Computed values

Q: What does PBE0-D3(BJ)//ωB97X-D3(BJ) give for the reaction W(CO)4(N2)(g) + e⁻ → W(CO)4⁻(g) + N2(g) (remark: not checked against measurements)?
A: The thermochemical threshold energy at 0 K is -0.93 eV.

Task: estimate the r²SCAN-D4//ωB97X-D3(BJ) result for the gas-phase dissociative electron attachment e⁻ + BMe2(OSiH3) → BMe(OSiH3)⁻ (rearranged) + CH3 (remark: not checked against measurements).
Answer: thermochemical threshold energy at 0 K 2.29 eV

Q: What does r²SCAN-D4//ωB97X-D3(BJ) give for the gas-phase dissociative electron attachment e⁻ + HfCl4(C2H4) → HfCl3(C2H4) + Cl⁻ (remark: not checked against measurements)?
A: The thermochemical threshold energy at 0 K is 0.45 eV.

Task: estimate the CCSD(T)//ωB97X-D3(BJ) result for the gas-phase ion-pair formation e⁻ + HfMeCl2 → HfCl2⁺ + CH3⁻ + e⁻ (remark: not checked against measurements).
Answer: thermochemical threshold energy at 0 K 10.60 eV

Q: What does ωB97M-V//ωB97X-D3(BJ) give for the gas-phase ion-pair formation e⁻ + TeMe(vinyl) → Te(vinyl)⁻ + CH3⁺ + e⁻ (remark: not checked against measurements)?
A: The thermochemical threshold energy at 0 K is 10.04 eV.

Task: estimate the ωB97M-V//ωB97X-D3(BJ) result for the AlH⁺ + H2O + 2e⁻ channel in electron ionization of gas-phase AlH(OH2) (remark: not checked against measurements; a structure keeps a stray imaginary mode).
Answer: thermochemical threshold energy at 0 K 8.56 eV

Q: What does ωB97M-V//ωB97X-D3(BJ) give for the gas-phase dissociative electron attachment e⁻ + (SiMeCl2)2 → CH3SiCl2SiCl2CH2⁻ + H (parent molecule: 1,1,2,2-tetrachloro-1,2-dimethyldisilane) (remark: not checked against measurements)?
A: The thermochemical threshold energy at 0 K is 2.03 eV.

Q: What does ωB97M-V//ωB97X-D3(BJ) give for the gas-phase dissociative ionization e⁻ + InBr3(py) → InBr2(py) + Br⁺ + 2 e⁻ (py: pyridine) (remark: not checked against measurements)?
A: The thermochemical threshold energy at 0 K is 15.15 eV.

Task: estimate the B2GP-PLYP-D3(BJ)//ωB97X-D3(BJ) result for the gas-phase dissociative ionization e⁻ + TaF(OH) → TaF + OH⁺ + 2 e⁻ (remark: not checked against measurements; a ground state's spin is unsure; spin-contaminated).
Answer: thermochemical threshold energy at 0 K 18.50 eV

Task: estimate the PBE0-D3(BJ)//ωB97X-D3(BJ) result for the gas-phase ion-pair formation e⁻ + FeI2(CO) → FeI(CO)⁺ + I⁻ + e⁻ (remark: not checked against measurements).
Answer: thermochemical threshold energy at 0 K 7.40 eV

Task: estimate the B2GP-PLYP-D3(BJ)//ωB97X-D3(BJ) result for the gas-phase ion-pair formation e⁻ + Rh(SiH3)(CO)4 → Rh(SiH3)(CO)3⁻ + CO⁺ + e⁻ (remark: not checked against measurements).
Answer: thermochemical threshold energy at 0 K 13.22 eV

Q: What does ωB97M-V//ωB97X-D3(BJ) give for electron-induced dipolar dissociation (DD) of an isolated Cu(O2CH) molecule into Cu⁺ and [O2CH]⁻ (remark: not checked against measurements)?
A: The thermochemical threshold energy at 0 K is 7.89 eV.

Q: What does PBE0-D3(BJ)//ωB97X-D3(BJ) give for the gas-phase dissociative electron attachment e⁻ + MoMeF → MoF + CH3⁻ (remark: not checked against measurements)?
A: The thermochemical threshold energy at 0 K is 2.48 eV.

Q: What does PBE0-D3(BJ)//ωB97X-D3(BJ) give for the reaction InFCl2(g) + e⁻ → InFCl⁻(g) + Cl(g) (remark: not checked against measurements)?
A: The thermochemical threshold energy at 0 K is 0.41 eV.

Q: What does PBE0-D3(BJ)//ωB97X-D3(BJ) give for dissociative ionization of gaseous Y(OH)2 by electron impact to give Y(OH) + OH⁺ + 2 e⁻ (remark: not checked against measurements)?
A: The thermochemical threshold energy at 0 K is 17.96 eV.

Q: What does PBE0-D3(BJ)//ωB97X-D3(BJ) give for the gas-phase ion-pair formation e⁻ + ZnEt(NiPr2) → Zn(NiPr2)⁻ + C2H5⁺ + e⁻ (remark: not checked against measurements)?
A: The thermochemical threshold energy at 0 K is 9.84 eV.

Task: estimate the PBE0-D3(BJ)//ωB97X-D3(BJ) result for the gas-phase ion-pair formation e⁻ + SnH3(NHtBu) → SnH3⁻ + NHtBu⁺ (rearranged) + e⁻ (remark: not checked against measurements).
Answer: thermochemical threshold energy at 0 K 5.86 eV

Q: What does PBE0-D3(BJ)//ωB97X-D3(BJ) give for dissociative electron attachment to gas-phase GeFCl3 yielding F⁻ and GeCl3 (remark: not checked against measurements)?
A: The thermochemical threshold energy at 0 K is 1.68 eV.

Task: estimate the r²SCAN-D4//ωB97X-D3(BJ) result for the gas-phase dissociative electron attachment e⁻ + MoO2Cl(OiPr) → MoOCl(OiPr)⁻ + O (remark: not checked against measurements).
Answer: thermochemical threshold energy at 0 K 5.32 eV

Q: What does ωB97M-V//ωB97X-D3(BJ) give for the gas-phase dissociative electron attachment e⁻ + SiHMe(OEt)2 → SiHMe(OEt) + OEt⁻ (remark: not checked against measurements)?
A: The thermochemical threshold energy at 0 K is 3.56 eV.

Q: What does CCSD(T)//ωB97X-D3(BJ) give for the gas-phase dissociative ionization e⁻ + CHClBrI → CHClI⁺ + Br + 2 e⁻?
A: The thermochemical threshold energy at 0 K is 10.45 eV.

Task: estimate the PBE0-D3(BJ)//ωB97X-D3(BJ) result for dissociative electron attachment to gas-phase NbO(NH2)2 yielding O⁻ and Nb(NH2)2 (remark: not checked against measurements).
Answer: thermochemical threshold energy at 0 K 6.23 eV

Q: What does ωB97M-V//ωB97X-D3(BJ) give for the reaction IrF3(OH)(g) + e⁻ → IrF2(OH)⁻(g) + F(g) (remark: not checked against measurements)?
A: The thermochemical threshold energy at 0 K is 1.03 eV.

Q: What does ωB97M-V//ωB97X-D3(BJ) give for the gas-phase dissociative electron attachment e⁻ + Si(tBu)F3 → SiF3 + tBu⁻ (remark: not checked against measurements)?
A: The thermochemical threshold energy at 0 K is 4.13 eV.

Task: estimate the B2GP-PLYP-D3(BJ)//ωB97X-D3(BJ) result for the gas-phase EI fragmentation SiHCl3 + e⁻ → [SiCl3]⁺ + H + 2e⁻ (remark: not checked against measurements).
Answer: thermochemical threshold energy at 0 K 11.64 eV

Q: What does r²SCAN-D4//ωB97X-D3(BJ) give for the gas-phase dissociative electron attachment e⁻ + Al(nBu)Cl2 → AlCl2 + nBu⁻ (remark: not checked against measurements)?
A: The thermochemical threshold energy at 0 K is 3.31 eV.

Task: estimate the PBE0-D3(BJ)//ωB97X-D3(BJ) result for the gas-phase dissociative ionization e⁻ + RuEt(CO) → Ru(CO)⁺ + C2H5 + 2 e⁻ (remark: not checked against measurements).
Answer: thermochemical threshold energy at 0 K 9.97 eV

Q: What does ωB97M-V//ωB97X-D3(BJ) give for the EI fragmentation PtS + e⁻ → S⁺ + Pt + 2e⁻ in the gas phase (remark: not checked against measurements; includes a large, rough spin-orbit shift; a ground state's spin is unsure)?
A: The thermochemical threshold energy at 0 K is 14.08 eV.

Q: What does B2GP-PLYP-D3(BJ)//ωB97X-D3(BJ) give for the gas-phase dissociative electron attachment e⁻ + nHexNH2 → CH3CH2CH2CH2CH2CH2⁻ + NH2 (parent molecule: hexylamine) (remark: not checked against measurements)?
A: The thermochemical threshold energy at 0 K is 3.57 eV.

Task: estimate the B2GP-PLYP-D3(BJ)//ωB97X-D3(BJ) result for the gas-phase dipolar dissociation e⁻ + CoCl2(OH2) → CoCl2⁻ + H2O⁺ + e⁻ (remark: not checked against measurements; spin-contaminated).
Answer: thermochemical threshold energy at 0 K 10.49 eV

Q: What does ωB97M-V//ωB97X-D3(BJ) give for the reaction Al(GeH3)Cl2(g) + e⁻ → Al(GeH3)Cl⁻(g) + Cl(g) (remark: not checked against measurements)?
A: The thermochemical threshold energy at 0 K is 2.94 eV.

Task: estimate the B2GP-PLYP-D3(BJ)//ωB97X-D3(BJ) result for dissociative electron attachment to gas-phase VOCl yielding O⁻ and VCl (remark: not checked against measurements).
Answer: thermochemical threshold energy at 0 K 5.31 eV